NaIrF6 in R-3, -1.5% uniaxial strain along [1-100] by HSE06 → calculated band gap 1.82 eV
B20 RuGe, -1% strain applied along the [110] axis by PBEsol → lowest optical phonon at the zone centre (negative if imaginary) 117.0 cm⁻¹
RuCu₂Al in F4̄3m by HSE12s → density of states within about 0.2 eV of the Fermi level 0.228 states/eV per atom, mean Fermi velocity 7.622 10⁵ m/s, shear modulus (Hill average) 69.15 GPa, Young's modulus (Hill average) 183.2 GPa, elastic constant C11 218.6 GPa, elastic constant C12 151.6 GPa
Cd₅SSeTe₃ in R3m by MACE-MPA-0 (machine-learned potential) → elastic constant C44 10.55 GPa, Poisson's ratio (Hill average) 0.343, longitudinal speed of sound in a polycrystal 3.198 km/s, transverse speed of sound in a polycrystal 1.562 km/s, elastic Debye temperature 162.4 K
CrHfAs₂ in P3̄m1, +1% isotropic strain within the (0001) plane by N12 → density of states within about 0.4 eV of the Fermi level 0.543 states/eV per atom, largest spin moment on one atom 2.251 μB, energy relative to the unstrained cell 1.642 meV/atom, mean in-plane stress, positive in tension 1.591 GPa
HfSeH₂ in R3m by LDA → lowest optical phonon at the zone centre (negative if imaginary) 173.9 cm⁻¹
Cs₂BaMg₂S₄ in C2/m by r2SCAN (remark: doubtful) → hole mass (harmonic mean over directions) 1.273 m_e
ZnHgSn₂O₆ in R3, same cell size and shape as ZnHgPb₂O₆ by HSE06 → calculated band gap 1.37 eV
Cd₂Ge₂AsP₃ in C2, +2% strain applied along the [100] axis by HSE06 → calculated smallest direct gap 1.302 eV, energy relative to the unstrained cell 2.356 meV/atom, uniaxial stress, positive in tension 1.650 GPa
Hf₄RhZn in P4/mmm by r2SCAN → volume 19.1 Å³ per atom
cubic CaF₂ by HSE12 → calculated band gap 10.01 eV; vs expt.: band gap = 12.0 eV (fluorite)
Sr₄CdO₅ in I4/mmm by PBEsol+D3(BJ) → calculated smallest direct gap 1.976 eV
KSr₂NSe in P4/mmm by LDA → volume 25.1 Å³ per atom
YSeO₃F in P2₁/m by HSE06 → mean distance from the Y site to its 7 nearest neighbours 2.294 Å
Rb2HOCl in P21/m by LDA → electron effective mass 0.41 electron masses
Au7Cu in Fm-3m by PET-OMat-S (machine-learned potential) → longitudinal speed of sound in a polycrystal 2.892 km/s, transverse speed of sound in a polycrystal 0.786 km/s, elastic Debye temperature 103.3 K
TaNbV2O10 in Amm2 by N12 (remark: doubtful: it includes the strain energy of another functional's geometry) → formation energy -2.38 eV per atom
Ti₂Rh in I4/mmm by PBEsol → density of states within about 0.2 eV of the Fermi level 0.480 states/eV per atom, mean Fermi velocity 4.055 10⁵ m/s
SnZnSe₂ in R3m by LDA (remark: doubtful: the gap is so narrow that the bands may be inverted) → hole mass (harmonic mean over directions) 0.257 m_e
CsBr in P6₃/mmc, same cell size and shape as CsI by rMGGAC → calculated band gap 5.22 eV; vs expt.: unstrained CsBr (Pm-3m): band gap = 7.18 eV
CdNiSnSe₄ in I4̄ by MACE-MPA-0 (machine-learned potential) (remark: not the ground state) → elastic constant C44 19.79 GPa, Poisson's ratio (Hill average) 0.281, longitudinal speed of sound in a polycrystal 2.737 km/s, transverse speed of sound in a polycrystal 1.509 km/s, elastic Debye temperature 167.8 K
Sc₃CoAl₃Ge₂ in P6̄2m, +1% isotropic strain within the (101̄0) plane by r2SCAN (remark: without LO-TO splitting) → highest zone-center phonon 386 cm⁻¹
La₃AlS in Pm3̄m by HSE06 → calculated band gap 0.00 eV
Ta₂Mn in I4/mmm by PET-OMat-S (machine-learned potential) (remark: without LO-TO splitting) → highest zone-center phonon 250 cm⁻¹